r²SCAN+rVV10 gives one Kr atom in amorphous phase of HfSiO<sub>4</sub> (at one cell's bottleneck, in a ring of 3 Hf, 4 Si and 7 O atoms, centred 1.94 Å from the nearest atom of the undisturbed glass, closest contact Kr to O 2.53 Å, at the transition state) (remark: a learned potential made the glass; bonds of the glass change) a Kr Bader charge of 0.03 e, a maximum displacement d<sub>max</sub> of any glass atom of 0.91 Å and a glass deformation energy E<sub>def</sub> of 1.55 eV.

r²SCAN+rVV10 predicts that one Kr atom in amorphous phase of Si<sub>4</sub>O<sub>5</sub>N<sub>2</sub> (at one cell's lowest site, centred 2.86 Å from the nearest atom of the undisturbed glass, closest contact Kr to O 2.96 Å, at rest) (remark: a learned potential made the glass) has a Kr Bader charge of 0.02 e, a maximum displacement d<sub>max</sub> of any glass atom of 0.13 Å and a glass deformation energy E<sub>def</sub> of 0.07 eV.

r²SCAN+rVV10 gives one Kr atom in amorphous phase of ZrO<sub>2</sub> (at one cell's bottleneck, in a ring of 5 Zr and 5 O atoms, centred 1.68 Å from the nearest atom of the undisturbed glass, closest contact Kr to O 2.55 Å, at the transition state) (remark: a learned potential made the glass; bonds of the glass change; a lower path may be missing) a Kr Bader charge of 0.01 e, a maximum displacement d<sub>max</sub> of any glass atom of 1.67 Å, a glass deformation energy E<sub>def</sub> of 4.58 eV and a residual strain energy after gas removal of 2.68 eV.

r²SCAN+rVV10 predicts that one Kr atom in low-density amorphous SiO<sub>2</sub> (at one cell's bottleneck, in a ring of 8 Si and 8 O atoms, centred 2.36 Å from the nearest atom of the undisturbed glass, closest contact Kr to O 2.78 Å, at the transition state) (remark: the glass is a bond-switching model) has a Kr Bader charge of 0.02 e, a maximum displacement d<sub>max</sub> of any glass atom of 0.49 Å and a glass deformation energy E<sub>def</sub> of 0.52 eV.

r²SCAN+rVV10 gives one Kr atom in amorphous hydrogenated silicon nitride (SiN:H) with 20 atomic percent hydrogen (simulation cell Si<sub>44</sub>N<sub>62</sub>H<sub>26</sub>) (at one cell's lowest site, centred 2.15 Å from the nearest atom of the undisturbed glass, closest contact Kr to H 2.34 Å, at rest) (remark: the glass is a bond-switching model) a Kr Bader charge of 0.00 e, a maximum displacement d<sub>max</sub> of any glass atom of 0.37 Å and a glass deformation energy E<sub>def</sub> of 0.27 eV.

r²SCAN+rVV10 gives one Kr atom in porous carbon-doped oxide (SiCOH) with a methyl-to-silicon ratio of 2:3 (Si<sub>27</sub>C<sub>18</sub>O<sub>45</sub>H<sub>54</sub> supercell) (at one cell's bottleneck, centred 2.69 Å from the nearest atom of the undisturbed glass, closest contact Kr to H 2.78 Å, at the transition state) (remark: the glass is a bond-switching model) a Kr Bader charge of 0.01 e, a maximum displacement d<sub>max</sub> of any glass atom of 0.26 Å and a glass deformation energy E<sub>def</sub> of 0.03 eV.

r²SCAN+rVV10 predicts that one Kr atom in hydrogenated amorphous carbon (a-C:H, 36 at.% H, C<sub>96</sub>H<sub>54</sub> cell) (at one cell's bottleneck, in a ring of 24 C atoms, centred 1.75 Å from the nearest atom of the undisturbed glass, closest contact Kr to H 2.17 Å, at the transition state) (remark: the glass is a bond-switching model) has a Kr Bader charge of 0.00 e, a maximum displacement d<sub>max</sub> of any glass atom of 0.79 Å and a glass deformation energy E<sub>def</sub> of 0.89 eV.

r²SCAN+rVV10 predicts that one Kr atom in amorphous SiBCN with 8 at.% H (Si<sub>28</sub>B<sub>24</sub>N<sub>54</sub>C<sub>8</sub>H<sub>10</sub> model) (at one cell's lowest site, centred 2.92 Å from the nearest atom of the undisturbed glass, closest contact Kr to H 2.93 Å, at rest) (remark: the glass is a bond-switching model) has a Kr Bader charge of 0.00 e, a maximum displacement d<sub>max</sub> of any glass atom of 1.49 Å and a glass deformation energy E<sub>def</sub> of -0.03 eV.

r²SCAN+rVV10 gives one Kr atom in hydrogenated amorphous silicon carbonitride (SiCN:H) with 21% H (modelled as Si46N32C26H28) (at one cell's lowest site, centred 2.08 Å from the nearest atom of the undisturbed glass, closest contact Kr to H 2.63 Å, at rest) (remark: the glass is a bond-switching model; bonds of the glass change) a Kr Bader charge of 0.00 e, a maximum displacement d<sub>max</sub> of any glass atom of 1.45 Å and a glass deformation energy E<sub>def</sub> of 0.06 eV.

r²SCAN+rVV10 gives one Kr atom in sp²-bonded amorphous phase of BN (at one cell's lowest site, centred 3.19 Å from the nearest atom of the undisturbed glass, closest contact Kr to B 3.19 Å, at rest) (remark: the glass is a bond-switching model) a Kr Bader charge of 0.00 e, a maximum displacement d<sub>max</sub> of any glass atom of 0.03 Å and a glass deformation energy E<sub>def</sub> of 0.00 eV.

r²SCAN+rVV10 gives one Kr atom in amorphous phase of Si<sub>2</sub>N<sub>2</sub>O (at one cell's bottleneck, in a ring of 6 Si, 3 N and 3 O atoms, centred 1.46 Å from the nearest atom of the undisturbed glass, closest contact Kr to Si 2.24 Å, at the transition state) (remark: a learned potential made the glass; bonds of the glass change) a Kr Bader charge of -0.03 e, a maximum displacement d<sub>max</sub> of any glass atom of 1.72 Å, a glass deformation energy E<sub>def</sub> of 5.03 eV and a residual strain energy after gas removal of 1.42 eV.

r²SCAN+rVV10 gives one Kr atom in amorphous phase of Al<sub>2</sub>O<sub>3</sub> (at one cell's bottleneck, centred 1.73 Å from the nearest atom of the undisturbed glass, closest contact Kr to O 2.57 Å, at the transition state) (remark: a learned potential made the glass; bonds of the glass change; the gas only turns or shifts at the saddle; one of the path's saddles is unconfirmed, so the barrier may be too low; a lower path may be missing) a Kr Bader charge of -0.02 e, a maximum displacement d<sub>max</sub> of any glass atom of 1.45 Å, a glass deformation energy E<sub>def</sub> of 5.71 eV and a residual strain energy after gas removal of 2.98 eV.

r²SCAN+rVV10 predicts that one Kr atom in hydrogenated amorphous silicon carbonitride (SiCN:H) with 39% H (modelled as Si36N22C28H54) (at one cell's lowest site, centred 2.17 Å from the nearest atom of the undisturbed glass, closest contact Kr to H 2.80 Å, at rest) (remark: the glass is a bond-switching model) has a Kr Bader charge of 0.00 e, a maximum displacement d<sub>max</sub> of any glass atom of 1.89 Å and a glass deformation energy E<sub>def</sub> of 0.08 eV.

r²SCAN+rVV10 predicts that one Kr atom in amorphous AlN (at one cell's lowest site, centred 2.15 Å from the nearest atom of the undisturbed glass, closest contact Kr to N 2.49 Å, at rest) (remark: a learned potential made the glass) has a Kr Bader charge of -0.15 e, a maximum displacement d<sub>max</sub> of any glass atom of 0.35 Å and a glass deformation energy E<sub>def</sub> of 0.96 eV.

r²SCAN+rVV10 gives one Kr atom in hydrogenated amorphous silicon carbide (SiC:H) with 42% H (modelled as Si40C44H60) (at one cell's bottleneck, centred 1.42 Å from the nearest atom of the undisturbed glass, closest contact Kr to H 2.28 Å, at the transition state) (remark: the glass is a bond-switching model) a Kr Bader charge of -0.01 e, a maximum displacement d<sub>max</sub> of any glass atom of 1.00 Å and a glass deformation energy E<sub>def</sub> of 1.41 eV.